{"compound": "O2(ads) → 2 O(ads) on the Ir(211) surface with a preadsorbed MeCp coverage of 1.6 nm⁻²", "system": "lateral cell area: 1.82 nm²", "method": "harmonic transition-state theory on r2SCAN+rVV10//rev-vdW-DF2", "remark": "the same calculation in rev-vdW-DF2 missed its lab check on clean surfaces' barriers; no saddle was found on the path", "log10 of the backward rate constant in s⁻¹ (300 °C, per site at unit coverages)": -11.2}
{"compound": "surface dissociation step SiH3F* + * → SiH3* + F* on Co/Si-terminated CoSi2(110)", "method": "harmonic transition-state theory on optB88-vdW//rev-vdW-DF2", "remark": "the same calculation in rev-vdW-DF2 missed its lab check on barriers; it probably has a faster way to split; only an estimate, as no saddle converged; a reactant or product has no intact minimum", "log10 of the backward rate constant in s⁻¹ (300 °C, per site at unit coverages)": 6.6}